hydroxylated monoclinic HfO2(-111), with 2.3 terminal OH, 2.3 bridging OH and 2.3 H2O per nm², surface Hf atom (bonded to 6 O, and to F of the adsorbate; 1.9 Å below the adsorbate-free surface's top heavy atom; one of 2 alike) beside reacted NF3 (split into FNO (with O from the slab, with no bond to the surface) and 2 × F (on Hf)), coverage 0.76 per nm² | HSE06 ΔSCF on r2SCAN+rVV10 geometries (remark: its lab check passed, but had no case like this; its calibration, in a metal, may not carry over; other products may be lower; less sure for a transition metal in a compound) | binding energy E_b of the hafnium 4f7/2 level with respect to the vacuum level of the surface without adsorbates (calibrated to one measured line): 20.98 eV